First-principles data

With Boltzmann equation in PET-MAD, on a structure that the potential relaxed and DFT didn't, we obtain for Rb3BiTe3 (P2_13) (temperature: 300) a mean LTC at room temperature (phonon Boltzmann equation, machine-learned force field) of 0.20 W/(m K), a maximum directional lattice thermal conductivity κ_lat at room temperature (BTE with MLIP force constants) of 0.20 W/(m K), a lattice contribution to the thermal conductivity at room temperature, minimized over direction (Boltzmann equation, ML interatomic potential) of 0.20 W/(m K), an anisotropy factor κ_lat(max)/κ_lat(min) at room temperature from the BTE with MLIP force constants of 1.00, an average isotopically pure lattice thermal conductivity at room temperature (BTE, machine-learning potential) of 0.20 W/(m K) and an average phonon broadening relative to mode frequency at room temperature from the BTE with a machine-learning force field of 5.27 %.
Calculations on KScC2N4 (Pbcn) (temperature: 300) with Boltzmann equation in PET-MAD, on a structure that the potential relaxed and DFT didn't yield a mean LTC at room temperature (phonon Boltzmann equation, machine-learned force field) of 1.75 W/(m K), a maximum directional lattice thermal conductivity κ_lat at room temperature (BTE with MLIP force constants) of 2.09 W/(m K), a lattice contribution to the thermal conductivity at room temperature, minimized over direction (Boltzmann equation, ML interatomic potential) of 1.52 W/(m K), an anisotropy factor κ_lat(max)/κ_lat(min) at room temperature from the BTE with MLIP force constants of 1.37, an average isotopically pure lattice thermal conductivity at room temperature (BTE, machine-learning potential) of 1.75 W/(m K) and an average phonon broadening relative to mode frequency at room temperature from the BTE with a machine-learning force field of 4.92 %.
With Boltzmann equation in PET-MAD, on a structure that the potential relaxed and DFT didn't, we obtain for YAlO3 (P6_3cm) (temperature: 300) a mean LTC at room temperature (phonon Boltzmann equation, machine-learned force field) of 8.96 W/(m K), a maximum directional lattice thermal conductivity κ_lat at room temperature (BTE with MLIP force constants) of 11.32 W/(m K), a lattice contribution to the thermal conductivity at room temperature, minimized over direction (Boltzmann equation, ML interatomic potential) of 7.77 W/(m K), an anisotropy factor κ_lat(max)/κ_lat(min) at room temperature from the BTE with MLIP force constants of 1.46, an average isotopically pure lattice thermal conductivity at room temperature (BTE, machine-learning potential) of 9.14 W/(m K) and an average phonon broadening relative to mode frequency at room temperature from the BTE with a machine-learning force field of 2.40 %. In experiments on YAlO3 (orthorhombic, Pnma), the thermal conductivity is 11 W/(m K).
Calculations on LaY3O6 (Ia-3) (temperature: 300) with Boltzmann equation in PET-MAD, on a structure that the potential relaxed and DFT didn't yield a mean LTC at room temperature (phonon Boltzmann equation, machine-learned force field) of 6.81 W/(m K), a maximum directional lattice thermal conductivity κ_lat at room temperature (BTE with MLIP force constants) of 6.81 W/(m K), a lattice contribution to the thermal conductivity at room temperature, minimized over direction (Boltzmann equation, ML interatomic potential) of 6.81 W/(m K), an anisotropy factor κ_lat(max)/κ_lat(min) at room temperature from the BTE with MLIP force constants of 1.00, an average isotopically pure lattice thermal conductivity at room temperature (BTE, machine-learning potential) of 6.81 W/(m K) and an average phonon broadening relative to mode frequency at room temperature from the BTE with a machine-learning force field of 1.78 %.
With Boltzmann equation in PET-OMat, on a structure that the potential relaxed and DFT didn't, we obtain for CuHgO2 (I4_1/a) (temperature: 300) a mean LTC at room temperature (phonon Boltzmann equation, machine-learned force field) of 3.88 W/(m K), a maximum directional lattice thermal conductivity κ_lat at room temperature (BTE with MLIP force constants) of 4.11 W/(m K), a lattice contribution to the thermal conductivity at room temperature, minimized over direction (Boltzmann equation, ML interatomic potential) of 3.43 W/(m K), an anisotropy factor κ_lat(max)/κ_lat(min) at room temperature from the BTE with MLIP force constants of 1.20, an average isotopically pure lattice thermal conductivity at room temperature (BTE, machine-learning potential) of 3.92 W/(m K) and an average phonon broadening relative to mode frequency at room temperature from the BTE with a machine-learning force field of 2.00 %.
Calculations on In6As4S3 (R3) (temperature: 300, grain: 50) with Boltzmann equation in PET-MAD, on a structure that the potential relaxed and DFT didn't yield a mean LTC at room temperature (phonon Boltzmann equation, machine-learned force field) of 6.83 W/(m K), a maximum directional lattice thermal conductivity κ_lat at room temperature (BTE with MLIP force constants) of 7.20 W/(m K), a lattice contribution to the thermal conductivity at room temperature, minimized over direction (Boltzmann equation, ML interatomic potential) of 6.10 W/(m K), an anisotropy factor κ_lat(max)/κ_lat(min) at room temperature from the BTE with MLIP force constants of 1.18, an average isotopically pure lattice thermal conductivity at room temperature (BTE, machine-learning potential) of 6.84 W/(m K) and an average phonon broadening relative to mode frequency at room temperature from the BTE with a machine-learning force field of 1.27 %.
With Boltzmann equation in PET-MAD, on a structure that the potential relaxed and DFT didn't, we obtain for KScO2 (R-3m) (temperature: 300) a mean LTC at room temperature (phonon Boltzmann equation, machine-learned force field) of 9.24 W/(m K), a maximum directional lattice thermal conductivity κ_lat at room temperature (BTE with MLIP force constants) of 10.29 W/(m K), a lattice contribution to the thermal conductivity at room temperature, minimized over direction (Boltzmann equation, ML interatomic potential) of 7.14 W/(m K), an anisotropy factor κ_lat(max)/κ_lat(min) at room temperature from the BTE with MLIP force constants of 1.44, an average isotopically pure lattice thermal conductivity at room temperature (BTE, machine-learning potential) of 9.30 W/(m K) and an average phonon broadening relative to mode frequency at room temperature from the BTE with a machine-learning force field of 2.25 %.
With Boltzmann equation in PET-OMat, on a structure that the potential relaxed and DFT didn't, we obtain for CaNi2TeO6 (R-3) (temperature: 300) a mean LTC at room temperature (phonon Boltzmann equation, machine-learned force field) of 10.07 W/(m K), a maximum directional lattice thermal conductivity κ_lat at room temperature (BTE with MLIP force constants) of 12.89 W/(m K), a lattice contribution to the thermal conductivity at room temperature, minimized over direction (Boltzmann equation, ML interatomic potential) of 4.43 W/(m K), an anisotropy factor κ_lat(max)/κ_lat(min) at room temperature from the BTE with MLIP force constants of 2.91, an average isotopically pure lattice thermal conductivity at room temperature (BTE, machine-learning potential) of 10.22 W/(m K) and an average phonon broadening relative to mode frequency at room temperature from the BTE with a machine-learning force field of 1.43 %.